DFT results

ZnNbF6 (P312), at 15 GPa / r2SCAN / change in volume -15.59 %
stannite Cu2ZnSiTe4 (I-42m), at 3 GPa / HSE06 / change in volume -4.872 %
Sb<sub>2</sub>Se<sub>2</sub>Te (R-3m), under 1.5 GPa pressure / r²SCAN+D3(BJ) / change in volume -3.748 %
L11 CuPt (R-3m), under 6 GPa pressure / r2SCAN / change in volume -2.548 %
AlB<sub>3</sub>N<sub>4</sub> (P-4m2), under 3 GPa pressure / r2SCAN / change in volume -0.894 %
ZrY<sub>2</sub>N<sub>3</sub> (P-3m1), under 16 GPa pressure / r2SCAN / change in volume -6.705 %
eta-Ti<sub>3</sub>N<sub>2</sub> (R-3m), under 5 GPa pressure / r2SCAN / change in volume -2.143 %
chalcopyrite zinc silicon nitride, under 3 GPa pressure / r2SCAN / change in volume -1.310 %
ordered InP<sub>0.25</sub>As<sub>0.25</sub>Sb<sub>0.5</sub> (R3m), under 2 GPa pressure / r2SCAN / change in volume -3.548 %
Ga<sub>2</sub>InP<sub>3</sub> (I-4m2), under 8 GPa pressure / r2SCAN / change in volume -7.938 %
Si<sub>7</sub>C (P-4m2), under 5 GPa pressure / r2SCAN / change in volume -4.059 %
LaH2Br (R-3m), at 6 GPa / HSE06+D3 / change in volume -12.65 %
K<sub>3</sub>ClBr<sub>2</sub> (P-3m1), under 0.5 GPa pressure / r2SCAN / change in volume -2.742 %
Al<sub>2</sub>Co<sub>3</sub>Mo<sub>3</sub> (R32), under 12 GPa pressure / r2SCAN / change in volume -4.859 %
ordered Hg<sub>0.2</sub>Zn<sub>0.8</sub>Te (I-4m2), under 2 GPa pressure / HSE06 / change in volume -3.885 %
AlB4N5 (I-4m2), at 2.5 GPa / r2SCAN / change in volume -0.726 %